DFT results

When La$_{2}$CuTiS$_{6}$ in Fm$\bar{3}$m is calculated with MACE-MPA-0 (machine-learned potential), the lowest optical phonon at the zone centre (negative if imaginary) is -155.3 cm⁻¹.
When In$_{3}$P$_{2}$As in P3m1 is calculated with SevenNet-l3i5 (machine-learned potential), the lowest optical phonon at the zone centre (negative if imaginary) is 48.64 cm⁻¹.